{"compound": "monoclinic Cd3Sn3BiAs2Sb3", "space_group": "Cm", "method": "GGA-PBEsol", "average DOS within approximately ±0.4 eV of the Fermi level [states/eV per atom]": 0.179, "G_Hill [GPa]": 14.27, "VRH Young's modulus [GPa]": 38.48, "largest normal-mode wavenumber at the simulation cell's Brillouin-zone center [cm-1]": 222.5, "mixing energy relative to CdSnAsSb and CdSnBiSb in the R3m structure [meV atom⁻¹]": -3.227, "Poisson's ratio from the Hill-averaged bulk and shear moduli": 0.349}